Calculated properties

With PET-MAD-S 1.6+D3(BJ) (machine-learned potential), we obtain for rock salt CaS an aggregate compressional wave velocity V$_{P}$ of 6.741 km s⁻¹, a transverse acoustic velocity v$_{T}$ in polycrystalline form of 4.032 km s⁻¹ and a Debye temperature derived from elastic moduli of 468.5 K.

With GGA-PBEsol, we obtain for Si3CO8 (C2) an aggregate compressional wave velocity V$_{P}$ of 6.112 km s⁻¹, a transverse acoustic velocity v$_{T}$ in polycrystalline form of 4.327 km s⁻¹ and a Debye temperature derived from elastic moduli of 615.0 K.

With GGA-PBEsol, we obtain for Pt$_{4}$Ti$_{4}$Si$_{3}$Ge (P-43m) an aggregate compressional wave velocity V$_{P}$ of 5.402 km s⁻¹, a transverse acoustic velocity v$_{T}$ in polycrystalline form of 2.770 km s⁻¹ and a Debye temperature derived from elastic moduli of 360.8 K.

Calculations on rock salt SnTe (Fm-3m) with GGA-PBE yield an aggregate compressional wave velocity V$_{P}$ of 3.548 km s⁻¹, a transverse acoustic velocity v$_{T}$ in polycrystalline form of 2.118 km s⁻¹ and a Debye temperature derived from elastic moduli of 218.5 K. Experimentally, it has a longitudinal speed of sound of 3250 m/s (ultrasonic pulse echo), a transverse speed of sound of 1750 m/s (ultrasonic pulse echo) and a Debye temperature of 132 K (cubic).

Calculations on PbSn$_{3}$S$_{4}$ (Pm-3m) with PET-OMat-S (machine-learned potential) yield an aggregate compressional wave velocity V$_{P}$ of 3.980 km s⁻¹, a transverse acoustic velocity v$_{T}$ in polycrystalline form of 2.135 km s⁻¹ and a Debye temperature derived from elastic moduli of 241.0 K.

With MACE-MPA-0 (machine-learned potential), we obtain for In$_{3}$AlPAs$_{2}$Sb (Pm) an aggregate compressional wave velocity V$_{P}$ of 4.199 km s⁻¹, a transverse acoustic velocity v$_{T}$ in polycrystalline form of 2.176 km s⁻¹ and a Debye temperature derived from elastic moduli of 237.4 K.

With r²SCAN, we obtain for zinc-blende GaP (F-43m) an aggregate compressional wave velocity V$_{P}$ of 6.376 km s⁻¹, a transverse acoustic velocity v$_{T}$ in polycrystalline form of 3.713 km s⁻¹ and a Debye temperature derived from elastic moduli of 447.7 K. When it is measured, the longitudinal speed of sound is 6.33 km/s, the transverse speed of sound is 3.75 km/s and the Debye temperature is 456 K (zincblende).

With MACE-MPA-0 (machine-learned potential), we obtain for Ga$_{10}$P$_{8}$SbAs (Pm) an aggregate compressional wave velocity V$_{P}$ of 5.381 km s⁻¹, a transverse acoustic velocity v$_{T}$ in polycrystalline form of 2.975 km s⁻¹ and a Debye temperature derived from elastic moduli of 352.6 K.

Calculations on Al$_{3}$GaIn$_{2}$P$_{6}$ (Cm) with GFN1-xTB (tight binding) yield an aggregate compressional wave velocity V$_{P}$ of 5.776 km s⁻¹, a transverse acoustic velocity v$_{T}$ in polycrystalline form of 3.106 km s⁻¹ and a Debye temperature derived from elastic moduli of 362.9 K.

With GGA-PBE, we obtain for TlK$_{3}$Cl$_{4}$ (Pm-3m) an aggregate compressional wave velocity V$_{P}$ of 3.140 km s⁻¹, a transverse acoustic velocity v$_{T}$ in polycrystalline form of 1.726 km s⁻¹ and a Debye temperature derived from elastic moduli of 178.4 K.

Calculations on β-W-type InNb$_{3}$ with MACE-MPA-0 (machine-learned potential) yield an aggregate compressional wave velocity V$_{P}$ of 4.647 km s⁻¹, a transverse acoustic velocity v$_{T}$ in polycrystalline form of 2.496 km s⁻¹ and a Debye temperature derived from elastic moduli of 311.4 K.

Calculations on rock salt AlP (Fm-3m) with GFN1-xTB (tight binding) yield an aggregate compressional wave velocity V$_{P}$ of 7.164 km s⁻¹, a transverse acoustic velocity v$_{T}$ in polycrystalline form of 3.830 km s⁻¹ and a Debye temperature derived from elastic moduli of 492.1 K. As measured, AlP (F-43m) has a Debye temperature of 687 K (300 K).

Calculations on alpha-Ge with r²SCAN yield an aggregate compressional wave velocity V$_{P}$ of 5.281 km s⁻¹, a transverse acoustic velocity v$_{T}$ in polycrystalline form of 3.236 km s⁻¹ and a Debye temperature derived from elastic moduli of 374.4 K. Experimentally, it has a longitudinal speed of sound of 5.41 km/s, a transverse speed of sound of 3.1 km/s (293 K) and a Debye temperature of 360 K (3-layer polytype, calorimetric, fitted where Cm = half of 3R).

Calculations on Al$_{2}$In$_{4}$B$_{2}$Sb$_{7}$As (Amm2) with MACE-MPA-0 (machine-learned potential) yield an aggregate compressional wave velocity V$_{P}$ of 3.831 km s⁻¹, a transverse acoustic velocity v$_{T}$ in polycrystalline form of 1.910 km s⁻¹ and a Debye temperature derived from elastic moduli of 207.8 K.

Calculations on PtCs$_{2}$I$_{6}$ (Fm-3m) with PET-MAD-S 1.6 (machine-learned potential) yield an aggregate compressional wave velocity V$_{P}$ of 1.807 km s⁻¹, a transverse acoustic velocity v$_{T}$ in polycrystalline form of 1.065 km s⁻¹ and a Debye temperature derived from elastic moduli of 100.7 K.

Calculations on ordered Mg$_{2}$Si$_{0.75}$Ge$_{0.25}$ (Pm-3m) with r²SCAN yield an aggregate compressional wave velocity V$_{P}$ of 7.408 km s⁻¹, a transverse acoustic velocity v$_{T}$ in polycrystalline form of 4.709 km s⁻¹ and a Debye temperature derived from elastic moduli of 556.9 K.